Simulation summary

BaAl4O7 [Pnma], fluorine interstitial by r2SCAN, against HSE06's band edges => defect donor level below the conduction band edge 4.60 eV, acceptor CTL w.r.t. VBM 1.43 eV, deepest defect transition level, from the nearer of the VBM and CBM 1.43 eV
(01-14)-oriented Y3Zn2Al surface [P-3m1] by r2SCAN+rVV10 => electron work function 3.72 eV